Compound  Space group  System  observed  Functional  Remark  Result
orthorhombic Ti3N3Br2Cl  Pmm2  -  -  r2SCAN+D3  -  ρ 3.98 g/cm³; energy relative to the most stable decomposition products 2 meV atom⁻¹
cubic SmZn5  F-43m  -  -  r2SCAN+rVV10  4f moments left out  total magnetic moment per atom 0.00 Bohr magnetons per atom
FeTaO4  I41md  transition: Néel  FeTaO4 (P42/mnm): Curie-Weiss temperature = -456 K  r2SCAN+U fit to orders  -  mean-field Néel temperature T_N from energy mapping 312 K; paramagnetic Curie temperature θp by total-energy mapping of magnetic orders -415 K; magnon bandwidth W from a fit to the energies of magnetic configurations 34 meV; magnon velocity from energy mapping 10.5 km/s
trigonal K4Fe4O7Cl2  P-3  -  -  PBE  -  total magnetic moment per atom 0.00 Bohr magnetons per atom